Crystal, Space group, System, Method, Remark, Result
reaction cyclo[CH2CH2CH2CH2CH2CH]* → cyclo[CH2CH2CH2CH2CHCH]* + H* on Si-terminated C49-TiSi2(021) (axes a < c < b), -, -, optB88-vdW//rev-vdW-DF2, the same calculation in rev-vdW-DF2 missed its lab check, forward activation barrier from the adsorbed reactant 1.39 eV
clean β-Ga2O3(010) surface, -, "ligand transfer O* + COCl2 → O-COCl* + Cl*, which hands Cl to a top Ga atom (originally bonded to 3 O), surface area of 1.37 nm² per cell", RPBE//r2SCAN+rVV10, "not checked against measurements; the surface is metastable, as it has a lower form", "adsorption energy before reaction (negative if bound) 0.11 eV; ΔE_rxn (separated reactants → product) -1.76 eV; reaction energy ΔE = E(product) − E(separated reactants), most favorable site found -2.49 eV"
gaseous Ni(MeCp)F, -, name: fluoro(methylcyclopentadienyl)nickel, ωB97M-V//ωB97X-D3(BJ), not checked against measurements; spin-contaminated, vertical ionization potential 8.57 eV; adiabatic ionization energy (AIE) 8.31 eV
SiOCH(CH2N(CH3)2)(CH3) adsorbed on Ni/Si-terminated NiSi(010) (axes b < a < c), -, -, rev-vdW-DF2, -, net atoms-in-molecules (AIM) charge of the adsorbate 0.18 e; work function change upon adsorption at one adsorbate per 1.16 nm² -1.36 eV; ω_max of the adsorbate (harmonic) 3058 cm^-1
monoclinic HfO2, P21/c, "C on O's site next to W on Hf's site, charge -2, at a 4-fold site of O, C1 symmetry, local vibrational mode: the only one", PBEsol at r2SCAN's lattice, "its lab check passed, but had no case like this; may lie within the host's longitudinal optical band", harmonic frequency ω 832 cm^-1
NbNiGe, Pnma, "r2SCAN structure, axes b < a < c", LAK + Boltzmann transport with a constant mean free path, the same calculation in r2SCAN missed its lab check; so anisotropic that a polycrystal's value can lie far from the mean, apparent carrier concentration from the magnitude of the mean Hall coefficient at 295 K 8.12 ×10²² cm⁻³; Hall mobility at 295 K divided by the mean free path in nm 0.396 cm² V⁻¹ s⁻¹
single Cr atom on freestanding pristine monolayer 1T-HfSe2, -, "as adsorbed, periodic sheet model with 48 atoms", HSE06+rVV10 on r2SCAN+rVV10 geometries, -, "HOMO level, with the atom-side vacuum level as zero -4.85 eV; bottom empty electronic level, measured from the vacuum level on the side where the atom sits -4.60 eV"
gaseous Ni(OH)(acac), -, name: (acetylacetonato)(hydroxo)nickel, B2GP-PLYP-D3(BJ)//ωB97X-D3(BJ), not checked against measurements; spin-contaminated, electron affinity (adiabatic) 1.00 eV; VDE of the anion 1.34 eV
clean TiN(100), -, "reaction [C4H9S]* + Mo(PhEt)2 → [C4H9S]Mo(PhEt)* + PhEt (Mo(PhEt)2 = bis(ethylbenzene)molybdenum) at a full inhibitor layer of butanethiol (bound by BuSH → C4H9S* + ½ H2; 5.6 per nm²), less one molecule per cell,, 1.78 nm² supercell, gas pressure 10 Pa", transition-state theory on r2SCAN+rVV10, "not checked against measurements; a product has no bond to the surface, and might desorb; a structure isn't fully relaxed; from a constrained structure, not a true saddle; its electronic state is in doubt; the reference layer relaxed to a lower form; with estimated vibrations", "log10 of net reaction events per site per second at 150 °C, disregarding competing reactions -33.8; log10 of net reaction events per site per second at 250 °C, disregarding competing reactions -27.7; log10 of net reaction events per site per second at 350 °C, disregarding competing reactions -23.5"
SiGe (F-43m) with a substitutional boron concentration of 1.5×10²¹ cm⁻³ (6.25% of the germanium sublattice), -, "ordered alloy, periodic dopants in charge state q = 0, undoped lattice parameters from r2SCAN, w/o SOC", r2SCAN, the same calculation in HSE06 missed its lab check, optical effective mass of holes m*_opt 0.353 m₀; bare free-carrier plasmon energy 2.39 eV
clean W(110), -, "reaction MoCp2H2 → MoH(C5H5)2* + H* (MoCp2H2 = bis(cyclopentadienyl)dihydridomolybdenum), 1.13 nm² supercell, gas pressure 10 Pa", transition-state theory on optB88-vdW//r2SCAN+rVV10, r2SCAN+rVV10 missed its lab check on sticking probabilities; the adsorbed molecule has a nearly broken bond, "Arrhenius activation energy for reaction from the adsorbed state (250 °C) 0.34 eV; log k (base 10, k in s⁻¹) for the surface reaction from the adsorbed state at 250 °C 10.4"
TaSi2, P6222, "Ru migration by the vacancy mechanism, on Ta's site, paired with a vacancy of Ta, rich limits set by the pure elements or spontaneous vacancies, ignoring other compounds", r2SCAN, this method missed its lab check; an upper bound; diffusion in real samples may be far faster, diffusion activation energy at the equilibrium vacancy concentration under Ta-rich conditions 9.05 eV; diffusion activation energy at the equilibrium vacancy concentration under Si-rich conditions 7.67 eV